DFT results

Task: estimate the RPBE on rescaled rev-vdW-DF2 geometries result for outward transport of phosphorus atoms at the Mo3Si (110) facet terminated by silicon (areal density 1.5 P atoms/nm², from the strongest binding site no more than 2.15 Å below the surface to the strongest one on it) (remark: not checked against measurements; a host atom moved far off its site; metastable, as a structure with a displaced host atom lies lower; the saddle leads to a state with a displaced host atom; not the effective barrier, as the route passes a lower minimum that would trap the atom).
Answer: transition-state energy relative to the initial state, excluding zero-point energy 0.14 eV

Task: estimate the rev-vdW-DF2 result for outward diffusion of Cl at the Si-terminated PtSi(011) surface (axes b < a < c, 1.3 Cl atoms/nm², from its most stable site 2.37 to 4.73 Å deep to that on the surface) (remark: not checked against measurements; metastable, as a structure with a displaced host atom lies lower; the saddle leads to a state with a displaced host atom; not the effective barrier, as the route passes a lower minimum that would trap the atom).
Answer: transition-state energy relative to the initial state, excluding zero-point energy 0.22 eV

Q: What does rev-vdW-DF2 give for inward hopping of B atoms at the NiSi(010) surface with Ni/Si termination (lattice setting b < a < c, 1.7 × 10¹⁴ B atoms/cm², initial state the most stable site at depth ≤ 2.15 Å, final state the most stable site at depth 2.15–4.3 Å) (remark: not checked against measurements; a host atom moved far off its site; metastable, as a structure with a displaced host atom lies over 1 eV lower; the saddle leads to a state with a displaced host atom; not the effective barrier, as the route passes a lower minimum that would trap the atom)?
A: The transition-state energy relative to the initial state, excluding zero-point energy is 0.56 eV.

Task: estimate the RPBE on rescaled rev-vdW-DF2 geometries result for Si diffusing outward at the Ni(100) surface in the ferromagnetic state (Si coverage 1.8 nm⁻², outward, lowest-energy site at 2.15–4.3 Å depth → lowest-energy surface site) (remark: not checked against measurements; metastable, as a structure with a displaced host atom lies over 1 eV lower; the saddle leads to a state with a displaced host atom; not the effective barrier, as the route passes a lower minimum that would trap the atom).
Answer: transition-state energy relative to the initial state, excluding zero-point energy 0.12 eV

Q: What does BEEF-vdW on rescaled rev-vdW-DF2 geometries give for F diffusion into the Mo(100) surface (weakest-bound F_ads of 8 per cell (10.1 atoms nm⁻²), starting in the first 2.15 Å below the surface and ending 2.15–4.3 Å below it, both at minimum-energy sites, coadsorbates staying on the surface) (remark: not checked against measurements; not the effective barrier, as the route passes a lower minimum that would trap the atom)?
A: The transition-state energy relative to the initial state, excluding zero-point energy is 1.37 eV.

Q: What does BEEF-vdW on rescaled rev-vdW-DF2 geometries give for outward diffusion of B at the Si-terminated C49-TiSi2(021) surface (axes a < c < b, 1.2 B atoms/nm², from its most stable site up to 2.37 Å deep to that on the surface) (remark: not checked against measurements; the real surface would probably be partly covered by its own adatoms; metastable, as a structure with a displaced host atom lies lower; the saddle leads to a state with a displaced host atom; not the effective barrier, as the route passes a lower minimum that would trap the atom)?
A: The transition-state energy relative to the initial state, excluding zero-point energy is 0.21 eV.

Task: estimate the r2SCAN+rVV10 on rescaled rev-vdW-DF2 geometries result for P diffusion toward the bulk at the Si-terminated NbSi2(10-12) surface (phosphorus at 1.0 atoms per nm², moving from its lowest energy minimum at depths up to 2.15 Å to its lowest at depths of 2.15 to 4.3 Å) (remark: not checked against measurements; a host atom moved far off its site; metastable, as a structure with a displaced host atom lies over 1 eV lower; the saddle leads to a state with a displaced host atom; not the effective barrier, as the route passes a lower minimum that would trap the atom).
Answer: transition-state energy relative to the initial state, excluding zero-point energy 0.17 eV

Task: estimate the rev-vdW-DF2 result for C out-diffusion at the stepped Ru(10-15) surface (areal density 1.0 C atoms/nm², from the strongest binding site no more than 2.15 Å below the surface to the strongest one on it) (remark: not checked against measurements; a lower route may have been missed; not the effective barrier, as the route passes a lower minimum that would trap the atom).
Answer: transition-state energy relative to the initial state, excluding zero-point energy 0.10 eV

Q: What does r2SCAN+rVV10 on rescaled rev-vdW-DF2 geometries give for outward diffusion of O at the Si-terminated CoSi2(111) surface (the most weakly bound atom of an adsorbed layer of 10.1 O atoms/nm² (5 per cell), with the others left on the surface, from its most stable site 2.58 to 5.16 Å deep to that up to 2.58 Å deep) (remark: not checked against measurements; the thin clean slab is slightly more stable with its upper planes slid; the layer reconstructs the surface, and other reconstructions may be lower; metastable, as a structure with a displaced host atom lies lower; the saddle leads to a state with a displaced host atom; not the effective barrier, as the route passes a lower minimum that would trap the atom)?
A: The transition-state energy relative to the initial state, excluding zero-point energy is 0.46 eV.

Task: estimate the r2SCAN+rVV10 on rescaled rev-vdW-DF2 geometries result for near-surface O out-diffusion in tetragonal MoSi2(112) (Si-terminated) (O coverage 9.7 nm⁻² (8 per cell), least strongly bound atom, lowest-energy site at depth 2.15–4.3 Å → lowest-energy subsurface site at depth ≤ 2.15 Å, others stay on the surface) (remark: not checked against measurements; the layer reconstructs the surface, and other reconstructions may be lower; a lower minimum on the inner side makes the barrier from there higher; not the effective barrier, as the route passes a lower minimum that would trap the atom).
Answer: transition-state energy relative to the initial state, excluding zero-point energy 0.45 eV

Q: What does RPBE on rescaled rev-vdW-DF2 geometries give for Si out-diffusion at the Rh(111) surface (Si coverage 1.8 nm⁻², outward, lowest-energy site at 2.15–4.3 Å depth → lowest-energy surface site) (remark: not checked against measurements; metastable, as a structure with a displaced host atom lies lower; the saddle leads to a state with a displaced host atom; not the effective barrier, as the route passes a lower minimum that would trap the atom)?
A: The transition-state energy relative to the initial state, excluding zero-point energy is 0.19 eV.

Task: estimate the rev-vdW-DF2 result for outward diffusion of O at the Ni-terminated δ-Ni2Si(100) surface (axes b < a < c, 1.9 O atoms/nm², from its most stable site 2.15 to 4.3 Å deep to that up to 2.15 Å deep) (remark: not checked against measurements; a lower route may have been missed; not the effective barrier, as the route passes a lower minimum that would trap the atom).
Answer: transition-state energy relative to the initial state, excluding zero-point energy 1.12 eV

Task: estimate the rev-vdW-DF2 result for inward hopping of N atoms at the TiSi(210) surface with Si/Ti termination (axes b < c < a, the most weakly bound atom of an adsorbed layer of 10.3 N atoms/nm² (10 per cell), with the others left on the surface, from its most stable site on the surface to that up to 2.15 Å deep) (remark: not checked against measurements; the layer reconstructs the surface, and other reconstructions may be lower; metastable, as a structure with one of the layer's atoms under the surface lies lower; not the effective barrier, as the route passes a lower minimum that would trap the atom).
Answer: transition-state energy relative to the initial state, excluding zero-point energy 1.73 eV